Calculated properties

Q: What does BEEF-vdW give for Ti₅Mn₄Ru in P4/mmm, tetragonal?
A: The magnetic moment per atom is 0.09 μ_B/atom.

Task: estimate the BLYP result for the Ag_Ca defect in CaLa₂Se₄ in P2/m, monoclinic (1 in 4).
Answer: theoretical maximum gap around the Fermi energy 1.453 eV and theoretical HOMO-LUMO gap 0.000 eV